Simulation summary

H-terminated Ge(110) (one H per surface Ge atom), etch step (*Ge)(*GeH)Ge(OH)2 + H2O(g) → (*GeH)Ge(OH)3 + *GeH (H2O breaking the Ge-Ge back bond; once the site has reacted with 1 H2O), supercell cross-section 1.36 nm² / transition-state theory on HSE06-D3(BJ)//r2SCAN+rVV10 with a ωB97M-V cluster correction (remark: r2SCAN+rVV10 missed its lab check on barriers) / log₁₀ of the barrier-crossing rate (s⁻¹ per free site) from the gas phase at 25 °C and 1 Torr -11.9 / log₁₀ of the barrier-crossing rate (s⁻¹ per free site) from the gas phase at 250 °C and 1 Torr -5.5 / log₁₀ of the barrier-crossing rate (s⁻¹ per free site) from the gas phase at 600 °C and 1 Torr -2.0 / log10 of the elementary-step rate constant in s⁻¹ from the adsorbed state at T = 25 °C -8.1 / log10 of the elementary-step rate constant in s⁻¹ from the adsorbed state at T = 250 °C 0.9 / log10 of the elementary-step rate constant in s⁻¹ from the adsorbed state at T = 600 °C 5.7
Si(100)-(2×1), with one H on each dimer atom, etch step H2O2(g) → H2O (near the surface, with no covalent bond to it) + O (on the site's neighbour Si and the site's own Si), with the surface's Si-Si (the named bond) parted (the first reaction of H2O2 near the Si-Si back bond of (*Si)2(*SiH)Si(OH)), 1.18 nm² cell / transition-state theory on HSE06-D3(BJ)//r2SCAN+rVV10 (remark: r2SCAN+rVV10 missed its lab check on barriers; a lower path may exist; another bond may react more easily) / log₁₀ of the barrier-crossing rate (s⁻¹ per free site) from the gas phase at 25 °C and 1 Torr -11.4 / log₁₀ of the barrier-crossing rate (s⁻¹ per free site) from the gas phase at 250 °C and 1 Torr -5.9 / log₁₀ of the barrier-crossing rate (s⁻¹ per free site) from the gas phase at 600 °C and 1 Torr -2.7 / log10 of the elementary-step rate constant in s⁻¹ from the adsorbed state at T = 25 °C -7.3 / log10 of the elementary-step rate constant in s⁻¹ from the adsorbed state at T = 250 °C 1.1 / log10 of the elementary-step rate constant in s⁻¹ from the adsorbed state at T = 600 °C 5.7
hydroxylated α-cristobalite SiO₂(101) (single silanols, 4.9 OH/nm²), reaction O-Ti(OtBu)3* + H2O → O-Ti(OH)(OtBu)2* + tBuOH (co-reactant's ligand exchange; following O-H* + Ti(OtBu)4 → O-Ti(OtBu)3* + tBuOH; the grafted Ti is bonded to one O of the surface), slab area 1.63 nm² per cell / transition-state theory on HSE06-D3(BJ)//r2SCAN+rVV10 (remark: r2SCAN+rVV10 missed its lab check on barriers; a higher saddle may lie on the way; the products lie above the transition state) / log10 of the barrier-crossing rate in s⁻¹ per vacant site from the gas phase at 100 °C and 1 Torr 2.1 / log10 of the barrier-crossing rate in s⁻¹ per vacant site from the gas phase at 200 °C and 1 Torr 1.9 / log10 of the barrier-crossing rate in s⁻¹ per vacant site from the gas phase at 300 °C and 1 Torr 1.8 / log10 of the barrier-crossing rate in s⁻¹ per vacant site from the gas phase at 400 °C and 1 Torr 1.7 / log10 surface reaction rate constant (s⁻¹, from the adsorbed state, 100 °C) 3.6 / log10 surface reaction rate constant (s⁻¹, from the adsorbed state, 200 °C) 5.4
amorphous Si3N4 with 4.3 F and 4.3 NH per nm², etch step (*N)3SiF + CF4(g) → (*N)2SiF2 + *N(CF3) (CF4 breaking the Si-N back bond), at the Si that starts bonded to F at 1.58, N at 1.73, N at 1.77 and N at 1.80 Å, whose 1.73 Å bond breaks, 1.16 nm² cell / transition-state theory on r2SCAN+rVV10 (remark: this method missed its lab check on barriers; a lower path may exist; a structure isn't fully relaxed; its edge-sharing tetrahedra may be unusually reactive; one patch of a glass that a learned potential made; one site of one small amorphous model; the surface is metastable, as it has a lower form) / log₁₀ of the barrier-crossing rate (s⁻¹ per free site) from the gas phase at 25 °C and 1 Torr -54.5 / log₁₀ of the barrier-crossing rate (s⁻¹ per free site) from the gas phase at 250 °C and 1 Torr -30.1 / log₁₀ of the barrier-crossing rate (s⁻¹ per free site) from the gas phase at 600 °C and 1 Torr -16.9 / log10 of the elementary-step rate constant in s⁻¹ from the adsorbed state at T = 25 °C -48.9 / log10 of the elementary-step rate constant in s⁻¹ from the adsorbed state at T = 250 °C -22.8 / log10 of the elementary-step rate constant in s⁻¹ from the adsorbed state at T = 600 °C -8.9
fluorinated m-ZrO₂(1̄11) with 18.0 F/nm², ligand transfer F* + BCl3 → Cl* + BFCl2, which hands Cl to a top Zr atom (originally bonded to 5 F and 3 O; already with 1 Cl in place of as many F), 1.33 nm^2 surface supercell / transition-state theory on HSE06-D3(BJ)//r2SCAN+rVV10 (remark: r2SCAN+rVV10 missed its lab check on barriers; a lower path may exist; a surface atom is also pulled from its site; the starting surface has a lower form; the surface is metastable, as it has a lower form) / log10 r (r in s⁻¹ per free site) from the gas phase at 1 Torr, 150 °C -4.2 / log10 r (r in s⁻¹ per free site) from the gas phase at 1 Torr, 250 °C -3.2 / log10 r (r in s⁻¹ per free site) from the gas phase at 1 Torr, 350 °C -2.6 / log10 k_ads→TS (s⁻¹) at 150 °C, adsorbed state as reactant 1.0 / log10 k_ads→TS (s⁻¹) at 250 °C, adsorbed state as reactant 2.9 / log10 k_ads→TS (s⁻¹) at 350 °C, adsorbed state as reactant 4.2